Computed values

compound, space group, case, theory, remark, result
beta-Ga2O3, C2/m, "Ti on Ga's site next to Zn on Ga's site, charge +1, spin 1/2, on the Ga site with 4 O at a mean 1.84 Å and the Ga site with 6 O at a mean 2.00 Å, about C1 symmetry, nucleus: Zn with 4 O at 1.90 to 1.99 Å, part of the defect, 1.99 Å from the atom with the most spin", hybrid DFT (HSE06), the isotropic part lacks core polarization, a_iso(⁶⁷Zn) -10.5 MHz; ⁶⁷Zn anisotropic hyperfine constant b (A∥ = a + 2b) -1.16 MHz
amorphous SiO₂ with a surface OH concentration of 4.1 × 10¹⁴ cm⁻², -, "etch step (*O)2SiF2 + H2O(g) + H2O(g) → (*O)SiF2(OH) + *OH + H2O(g) (H2O breaking the Si-O back bond, with a second H2O as the proton's relay; once the site has reacted with 1 HF), cleavage of the 1.61 Å bond of the Si initially coordinated by F at 1.57 and 1.58 Å and O at 1.60 and 1.61 Å, cell area 1.45 nm²", transition-state theory on HSE06-D3(BJ)//r2SCAN+rVV10 with a CCSD(T) cluster correction, "r2SCAN+rVV10 missed its lab check on barriers; a higher saddle may lie on the way; one patch of a glass that a learned potential made; one site of one small amorphous model; the surface is metastable, as it has a lower form", log₁₀[k(25 °C)/s⁻¹] for reaction from the adsorbed complex -7.9; log₁₀[k(250 °C)/s⁻¹] for reaction from the adsorbed complex 0.0